CoFeS4 in P2/m was studied in r2SCAN, where its partial DOS of Co 3d states at EF per eV and Co atom equals 0.42, its partial DOS of Fe 3d states at EF per eV and Fe atom equals 0.22 and its partial DOS of S 3p states at EF per eV and S atom equals 0.10.
Within r2SCAN+rVV10, tetragonal IrRhBaSb2 in I-4m2, tetragonal is found to have a partial DOS of Ba 5d states at EF per eV and Ba atom of 0.70, a partial DOS of Rh 4d states at EF per eV and Rh atom of 0.41, a partial DOS of Ir 5d states at EF per eV and Ir atom of 0.43, a partial DOS of Sb 5s states at EF per eV and Sb atom of 0.040 and a partial DOS of Sb 5p states at EF per eV and Sb atom of 0.34.
Within r2SCAN, tetragonal Mg2ScSr in P4/mmm, tetragonal is found to have a partial DOS of Sr 4d states at EF per eV and Sr atom of 1.02 and a partial DOS of Sc 3d states at EF per eV and Sc atom of 1.27.
Within r2SCAN, Ca5AuSi2 in I4/mcm is found to have a partial DOS of Ca 3d states at EF per eV and Ca atom of 0.41, a partial DOS of Au 5d states at EF per eV and Au atom of 0.025 and a partial DOS of Si 3p states at EF per eV and Si atom of 0.28.
CuIn in P6/mmm was studied in r2SCAN, where its partial DOS of Cu 3d states at EF per eV and Cu atom equals 0.10, its partial DOS of In 5s states at EF per eV and In atom equals 0.083 and its partial DOS of In 5p states at EF per eV and In atom equals 0.38.
Y2Pt3Si5 in Ibam was studied in r2SCAN, where its partial DOS of Y 4d states at EF per eV and Y atom equals 0.30, its partial DOS of Pt 5d states at EF per eV and Pt atom equals 0.14 and its partial DOS of Si 3p states at EF per eV and Si atom equals 0.18.
monoclinic Al3W4Hf2C3 in C2/c, monoclinic was studied in r2SCAN, where its partial DOS of Hf 5d states at EF per eV and Hf atom equals 0.47, its partial DOS of W 5d states at EF per eV and W atom equals 0.72, its partial DOS of Al 3p states at EF per eV and Al atom equals 0.11 and its partial DOS of C 2p states at EF per eV and C atom equals 0.11.
Sr4PdBi2Sb2 in C2/m was studied in r2SCAN+rVV10, where its partial DOS of Sr 4d states at EF per eV and Sr atom equals 0.024, its partial DOS of Pd 4d states at EF per eV and Pd atom equals 0.011, its partial DOS of Bi 6s states at EF per eV and Bi atom equals 0.004, its partial DOS of Bi 6p states at EF per eV and Bi atom equals 0.11, its partial DOS of Sb 5s states at EF per eV and Sb atom equals 0.008 and its partial DOS of Sb 5p states at EF per eV and Sb atom equals 0.040.
Within r2SCAN, orthorhombic Zn8Ag4Mg in Pmm2, orthorhombic is found to have a partial DOS of Ag 4d states at EF per eV and Ag atom of 0.038 and a partial DOS of Zn 3d states at EF per eV and Zn atom of 0.005.
Ta2Rh2Pt in C2/m was studied in r2SCAN, where its partial DOS of Ta 5d states at EF per eV and Ta atom equals 0.82, its partial DOS of Rh 4d states at EF per eV and Rh atom equals 0.45 and its partial DOS of Pt 5d states at EF per eV and Pt atom equals 0.32.
Hg3CdTe4 in P-43m was studied in r2SCAN+rVV10, where its partial DOS of Hg 5d states at EF per eV and Hg atom equals 0.00, its partial DOS of Cd 4d states at EF per eV and Cd atom equals 0.00, its partial DOS of Te 5s states at EF per eV and Te atom equals 0.00 and its partial DOS of Te 5p states at EF per eV and Te atom equals 0.004.
Within r2SCAN, tetragonal Sn3GaAg4Sr2 in P-4m2, tetragonal is found to have a partial DOS of Sr 4d states at EF per eV and Sr atom of 0.42, a partial DOS of Ag 4d states at EF per eV and Ag atom of 0.081, a partial DOS of Ga 4s states at EF per eV and Ga atom of 0.11, a partial DOS of Ga 4p states at EF per eV and Ga atom of 0.52, a partial DOS of Sn 5s states at EF per eV and Sn atom of 0.041 and a partial DOS of Sn 5p states at EF per eV and Sn atom of 0.66.
monoclinic SnIn2Sr2 in C2/m, monoclinic was studied in r2SCAN, where its partial DOS of Sr 4d states at EF per eV and Sr atom equals 0.26, its partial DOS of In 5s states at EF per eV and In atom equals 0.022, its partial DOS of In 5p states at EF per eV and In atom equals 0.31, its partial DOS of Sn 5s states at EF per eV and Sn atom equals 0.009 and its partial DOS of Sn 5p states at EF per eV and Sn atom equals 0.15.
Within r2SCAN, ZrNbW6 in P4/mmm is found to have a partial DOS of Zr 4d states at EF per eV and Zr atom of 0.39, a partial DOS of Nb 4d states at EF per eV and Nb atom of 0.33 and a partial DOS of W 5d states at EF per eV and W atom of 0.40.
tetragonal Zn4MgBa2Si3 in P-4m2, tetragonal was studied in r2SCAN, where its partial DOS of Ba 5d states at EF per eV and Ba atom equals 0.39, its partial DOS of Zn 3d states at EF per eV and Zn atom equals 0.009 and its partial DOS of Si 3p states at EF per eV and Si atom equals 0.27.
Within r2SCAN, monoclinic Pt3RhTi in C2/m, monoclinic is found to have a partial DOS of Ti 3d states at EF per eV and Ti atom of 0.37, a partial DOS of Rh 4d states at EF per eV and Rh atom of 1.36 and a partial DOS of Pt 5d states at EF per eV and Pt atom of 0.75.
Within r2SCAN, cubic SnPdAs in F-43m, cubic is found to have a partial DOS of Pd 4d states at EF per eV and Pd atom of 0.29, a partial DOS of Sn 5s states at EF per eV and Sn atom of 0.18, a partial DOS of Sn 5p states at EF per eV and Sn atom of 0.45, a partial DOS of As 4s states at EF per eV and As atom of 0.12 and a partial DOS of As 4p states at EF per eV and As atom of 0.64.
HfZrMnIr in F-43m was studied in r2SCAN, where its partial DOS of Hf 5d states at EF per eV and Hf atom equals 0.15, its partial DOS of Zr 4d states at EF per eV and Zr atom equals 0.16, its partial DOS of Mn 3d states at EF per eV and Mn atom equals 0.19 and its partial DOS of Ir 5d states at EF per eV and Ir atom equals 0.067.
Ti5Au2C3 in R-3m was studied in r2SCAN, where its partial DOS of Ti 3d states at EF per eV and Ti atom equals 1.02, its partial DOS of Au 5d states at EF per eV and Au atom equals 0.10 and its partial DOS of C 2p states at EF per eV and C atom equals 0.10.
Within r2SCAN, tetragonal PdMgSr in P4/nmm, tetragonal is found to have a partial DOS of Sr 4d states at EF per eV and Sr atom of 0.35 and a partial DOS of Pd 4d states at EF per eV and Pd atom of 0.080.
Within r2SCAN, tetragonal SnZn2Rh5La2 in P4/mbm, tetragonal is found to have a partial DOS of La 5d states at EF per eV and La atom of 0.30, a partial DOS of La 4f states at EF per eV and La atom of 0.046, a partial DOS of Rh 4d states at EF per eV and Rh atom of 0.45, a partial DOS of Zn 3d states at EF per eV and Zn atom of 0.010, a partial DOS of Sn 5s states at EF per eV and Sn atom of 0.054 and a partial DOS of Sn 5p states at EF per eV and Sn atom of 0.43.
hexagonal Sn3AuY5 in P6_3/mcm, hexagonal was studied in r2SCAN, where its partial DOS of Y 4d states at EF per eV and Y atom equals 0.98, its partial DOS of Au 5d states at EF per eV and Au atom equals 0.061, its partial DOS of Sn 5s states at EF per eV and Sn atom equals 0.011 and its partial DOS of Sn 5p states at EF per eV and Sn atom equals 0.13.
tetragonal Cu2SrP2 in P4/nmm, tetragonal was studied in r2SCAN, where its partial DOS of Sr 4d states at EF per eV and Sr atom equals 0.14, its partial DOS of Cu 3d states at EF per eV and Cu atom equals 0.22 and its partial DOS of P 3p states at EF per eV and P atom equals 0.49.
Within r2SCAN, tetragonal GaMnFe2 in I4/mmm, tetragonal is found to have a partial DOS of Fe 3d states at EF per eV and Fe atom of 1.21, a partial DOS of Mn 3d states at EF per eV and Mn atom of 0.76, a partial DOS of Ga 4s states at EF per eV and Ga atom of 0.052 and a partial DOS of Ga 4p states at EF per eV and Ga atom of 0.27.